First-principles data

r2SCAN (VASP) gives Cd on In's site at the intrinsic stacking fault on (111) in InAs (F-43m) (charge -1) a Bader charge of Cd at the site nearest the fault plane of 0.6 e, a closest cadmium–arsenic contact at the position nearest the plane of the fault of 2.644 Å, an off-site shift Δr(Cd) at the site closest to the fault of 0.01 Å, a Bader charge of Cd far from the fault of 0.6 e, a minimum Cd–As distance far from the fault plane of 2.639 Å and a distance of the Cd atom from its ideal site in the bulk-like region far from the fault of 0.01 Å.

r2SCAN + T-matrix and Boltzmann transport predicts that a Pt substitutional on Si in 4H-carborundum (4H polytype, hexagonal (h) Si site, charge -1, 3 unpaired electrons, no free-carrier scattering, 1e20 defects/cm³) (remark: this method missed its lab check on dopants that give free carriers; the defect's scattering is probably a little low; leaves out scattering by the defect's spin or reorientation) has an average rate of phonon scattering by defects at 2 THz from bond-stiffness changes alone of 0.085 ns⁻¹, an average rate of phonon scattering by defects at 3 THz from bond-stiffness changes alone of 0.49 ns⁻¹, an average rate of phonon scattering by defects at 4 THz from bond-stiffness changes alone of 1.9 ns⁻¹, an average rate of phonon scattering by defects at 6 THz from bond-stiffness changes alone of 32 ns⁻¹, an average rate of phonon scattering by defects at 8 THz from bond-stiffness changes alone of 150 ns⁻¹ and an average rate of phonon scattering by defects at 12 THz from bond-stiffness changes alone of 94 ns⁻¹.

rev-vdW-DF2 gives the reaction RuO(CH2CHCHCH2)* → Ru(CH2CHCHCH2)* + O* on Ru(10-15) a Ru-O bond length in the transition state (breaking bond) of 2.38 Å, a ν_imag of the transition state (magnitude, slab frozen) of 135 cm⁻¹, a net Bader charge of the adsorbate at the transition state of -1.11 e and a change in forward activation energy on including zero-point energy of -0.03 eV.

DD-RSH-CAM predicts that an Er substitutional on Mo in 2H-molybdenum(IV) sulfide (P63/mmc) has an Er–S nearest-neighbour bond length for charge -1 of 2.56 Å, an off-centre displacement of the Er atom at charge -1 of 0.02 Å, an Er–S nearest-neighbour bond length for charge -2 of 2.56 Å, an off-centre displacement of the Er atom at charge -2 of 0.01 Å, an Er–S nearest-neighbour bond length for charge -3 of 2.57 Å and an off-centre displacement of the Er atom at charge -3 of 0.01 Å.

r2SCAN ΔSCF on r2SCAN+rVV10 geometries predicts that an N atom (in C7H18NSi, which has no bond to the surface; bonded to H, 2 C and Si; donating an H bond to O) of reacted trimethyl(pyrrolidino)silane (turned into C7H18NSi (with H from the slab, with no bond to the surface)) on TiN(111), with a full layer of O in the places of the next N, and H on one O in three (coverage 1.08 per nm²) (remark: not checked against measurements; an idealized termination; other products may be lower) has an initial-state part of the N 1s shift (relative to N bonded to 2 C and Si in gaseous SiMe3(NC4H8), after adding the adsorbate-free surface's work function) of 3.37 eV.

DFT (PBEsol) predicts that Be on Ga's site in ZnInGaO4 (R3m) (ordered model, charge -1) (remark: its small supercell probably lowers the symmetry) has a Be–O distance (5th nearest O atom) of 3.10 Å and a k_stretch(Be–O) for the 5th nearest O of -0.8 eV/Å².

r2SCAN-D4//ωB97X-D3(BJ) predicts that the gas-phase dissociative ionization e⁻ + GeCl(OEt) → Ge(OEt)⁺ + Cl + 2 e⁻ (remark: not checked against measurements) has a thermodynamic energy threshold E_thr at 0 K of 10.78 eV.

r2SCAN+rVV10 gives a Si atom (in a molecule with no bond to the surface; bonded to 2 H and 2 N) of intact adsorbed SiH2(NHtBu)2 on amorphous SiO2 with 4.1 OH per nm² (coverage 0.69 per nm²) (remark: one small patch, and a learned potential made the glass; the surface is metastable, as it has a lower form) a Si–H bond length of 1.49 Å, a shortest Si–N bond length of 1.71 Å, a Si-N bond length (max) of 1.74 Å and a Δz above the uppermost heavy atom of the adsorbate-free surface of -0.1 Å.

hybrid DFT (HSE06) predicts that B on Si's site next to In on Si's site in diamond cubic Si (Fd-3m) (in its lowest form at each charge) (remark: the pair may not be bound) has a trace of the relaxation volume tensor for q = -2, EF at the VBM of -5.9 Å3, a relaxation volume for q = -2, EF at the CBM of -0.2 Å3, a change in formation energy per unit tensile biaxial strain in the (001) plane for charge state -2 with the Fermi level at the valence band maximum of 45 meV/%, a strain derivative of the defect formation energy for uniaxial stress along [110] (tensile strain positive), charge state -2, EF at the VBM, minimum over defect orientations of 15 meV/% and a max ∂E_form/∂ε for [110] uniaxial stress, tension positive, maximum taken over orientations, charge state q = -2, εF = VBM of 28 meV/%.

hybrid DFT (HSE06) gives the complex formed by a B substitutional on Ge and a Si vacancy defect in zinc-blende SiGe (F-43m) (an ordered alloy, net spin 0 μB at charge +1 and 1 μB at charge 0) (remark: the carrier changes its orbital on the way; from an extrapolated curve; such barriers missed their lab check, and real ones can be far lower) a classical e⁻ capture barrier (CCD curve crossing, q_initial = +1) of 1.71 eV.

hybrid DFT (HSE06) gives V_O near the Si4O5N2/Si(001) interface (3.4 Å into the amorphous Si4O5N2 from interface 2, at a site bonded to 2 Si) (remark: one site in one model; a metastable level; this method missed its lab check; includes rebonding) a total mass-weighted displacement, +2/+1 of 5.6 amu^½ Å.

DFT (r2SCAN) predicts that a substitutional fluorine impurity (F_O) in amorphous In-Ga-Zn-O of composition In:Ga:Zn = 1:1:2 (remark: a learned potential made the glass; not checked against measurements) has a SD over sites of the energy of incorporation from ½F2 into an existing oxygen vacancy (charge 0 before, +1 after, Fermi level at the conduction band edge) of 0.36 eV and a SD over sites of the energy of incorporation from ½F2 into an existing oxygen vacancy (charge +2 before, +1 after, Fermi level at the conduction band edge) of 0.48 eV.